First-principles data

BiRuFe2O6 (R3) / PET-OMat-S (machine-learned potential) / bulk modulus B 142 GPa
HfMo₂N₃ (No. 12) / GGA-PBEsol / bulk modulus B 331 GPa
body-centered tetragonal OZn / WC / bulk modulus B 135 GPa; vs experiment: OZn (wurtzite, P63mc): bulk modulus 142.4 GPa
C₂NbSi (No. 6) / PET-MAD-S 1.6 (machine-learned potential) / bulk modulus B 199 GPa
Co₄MoTi (No. 166) / MACE-MPA-0 (machine-learned potential) / bulk modulus B 178 GPa
Ba₂BiNbO₆ (No. 123) / CHGNet 0.3.0 (machine-learned potential) / bulk modulus B 116 GPa
CCr₂NNb₂ (No. 99) / PET-OMat-S (machine-learned potential) / bulk modulus B 252 GPa
Mo₂O₅ (No. 65) / DFT-LDA / bulk modulus B 247 GPa
Y2GeSnO7 (Cm) / GGA-PBE / bulk modulus B 101 GPa
AlHSiSr (No. 156), on the lattice of SrAlGeH / r2SCAN meta-GGA / bulk modulus B 53 GPa
Heusler Co₂SnTi / GGA-PBEsol / bulk modulus B 185 GPa
rock salt GaN (No. 225) / r2SCAN meta-GGA / bulk modulus B 239 GPa; vs experiment: bulk modulus 208 GPa (NaCl type, high-pressure phase, equation-of-state fit, high-pressure X-ray diffraction)
Hg2STe (R3m) / MACE-MPA-0 (machine-learned potential) / bulk modulus B 39 GPa
HgZn5Se3Te3 (P3m1) / Stillinger-Weber (force field) / bulk modulus B 68 GPa
MoN₂Zr (No. 187) / PET-MAD-S 1.6 (machine-learned potential) / bulk modulus B 217 GPa
Co₂GeIn (No. 225) / GGA-PBEsol / bulk modulus B 161 GPa
O₄SiSn (No. 65) / PET-OMat-S (machine-learned potential) / bulk modulus B 218 GPa
Al₂GeTe₄ (No. 166) / DFT-LDA / bulk modulus B 39 GPa
HgZn3Se2Te2 (Pm) / MACE-MPA-0 (machine-learned potential) / bulk modulus B 45 GPa
PdS (No. 131) / PET-OMat-S (machine-learned potential) / bulk modulus B 95 GPa
Pb2Ge3Si3 (Cm) / PET-OMAD-S (machine-learned potential) / bulk modulus B 56 GPa
NiGe (Pm-3m) / r2SCAN meta-GGA / bulk modulus B 151 GPa
Cu₄SSe (No. 38) / GGA-PBE / bulk modulus B 45 GPa
NiTi austenite / MEAM (force field) / bulk modulus B 142 GPa; vs experiment: bulk modulus 140 GPa (B2)